Simulation summary

1. amorphous Al2O3, Te on Al's site, mean over sites: HSE06 (remark: this method failed its lab check; a learned potential made the glass) transition level above valence band (+3/+1) 0.65 eV, transition level below conduction band (+3/+1) 4.82 eV
2. amorphous La88Ti12 oxide: r2SCAN+rVV10 (remark: a learned potential made the glass) mean Born charge (La) 4.11 e, mean Born charge (O) -2.62 e, mean Born charge (Ti) 3.91 e
3. a-Si0.58Y0.42O1.151N0.426: r²SCAN (remark: a learned potential made the glass) computed gap with tail states 3.644 eV
4. amorphous Si75P11Mg8K6 oxide: r2SCAN+rVV10 (remark: a learned potential made the glass) harmonic heat capacity (100 K) 0.278 J/(g K), harmonic heat capacity (150 K) 0.426 J/(g K), harmonic heat capacity (200 K) 0.550 J/(g K), harmonic heat capacity (250 K) 0.653 J/(g K), harmonic heat capacity (300 K) 0.740 J/(g K), harmonic heat capacity (400 K) 0.873 J/(g K)
5. amorphous Al62Si20B18 oxide: r2SCAN+rVV10 (remark: a learned potential made the glass) density 2.678 g/cm³, Young's modulus 100.467 GPa, mean coordination of the cations 4.112, mean bond length 1.709 Å, formation energy -3.007 eV/atom
6. a-N57.14Si42.86, Bi(Si) defect, mean over sites, Fermi level at the valence band's top, against rhombohedral Bi and Si: r²SCAN (remark: the same calculation in HSE06 failed its lab check in oxides; a learned potential made the glass) formation energy (charge +1) 6.20 eV, formation energy (charge 0) 6.33 eV, formation energy (charge -1) 7.02 eV, formation energy (charge -2) 9.79 eV
7. a-Hf16.67Si16.67O66.67 (at.%), Pt(i) defect, mean over sites: HSE06 (remark: this method failed its lab check; a learned potential made the glass) transition level above valence band (+3/+2) 0.31 eV, transition level below conduction band (+3/+2) 5.63 eV, transition level above valence band (+2/+1) 2.44 eV, transition level below conduction band (+2/+1) 3.50 eV, transition level above valence band (+1/0) 2.48 eV, transition level below conduction band (+1/0) 3.46 eV
8. amorphous Si66Mg26La8 oxide: r2SCAN+rVV10 (remark: a learned potential made the glass) electronic dielectric constant 2.53, static dielectric constant 6.64
9. a-Si58C19O7H16 (2.481 g/cm3): r2SCAN+rVV10 (remark: a learned potential made the glass) pressure 2.1 GPa
10. an amorphous solid of 7.7% H, 50.2% N, 42.1% Si by atoms, at 2.9 g/cm³: r2SCAN+rVV10 (remark: a learned potential made the glass) harmonic heat capacity (500 K) 0.997 J/(g K), harmonic heat capacity (600 K) 1.07 J/(g K)
11. a-(HfO2)0.565(SiO2)0.348(La2O3)0.087: r2SCAN+rVV10 (remark: a learned potential made the glass) harmonic heat capacity (100 K) 0.142 J/(g K), harmonic heat capacity (150 K) 0.209 J/(g K), harmonic heat capacity (200 K) 0.262 J/(g K), harmonic heat capacity (250 K) 0.303 J/(g K), harmonic heat capacity (300 K) 0.335 J/(g K), harmonic heat capacity (400 K) 0.379 J/(g K)
12. a-(Al2O3)0.667(SiO2)0.233(ZrO2)0.1: r2SCAN+rVV10 (remark: a learned potential made the glass; this method failed its lab check; its conductivities tend to be low) Allen-Feldman thermal conductivity (600 K) 1.65 W/(m K)
13. a-(HfO2)0.773(Y2O3)0.227: r2SCAN with HSE06's shift (remark: a learned potential made the glass) computed Tauc gap 5.449 eV, refractive index at 633 nm 2.054
14. amorphous Ge44Si23Se33: r2SCAN+rVV10 (remark: a learned potential made the glass; this method failed its lab check; its conductivities tend to be low) Allen-Feldman thermal conductivity at 300 K 0.248 W/(m K), thermal diffusivity at 300 K 0.164 mm²/s
15. a-Ge45Sb16Te39: r2SCAN+rVV10 (remark: a learned potential made the glass) density 5.586 g/cm³, Young's modulus 32.137 GPa, mean coordination 3.110, mean bond length 2.682 Å, formation energy 0.084 eV/atom
16. a-Ge9Se81S10: r2SCAN+rVV10 (remark: a learned potential made the glass) density 4.017 g/cm³, Young's modulus 11.587 GPa, mean coordination 2.190, mean bond length 2.343 Å, formation energy 0.014 eV/atom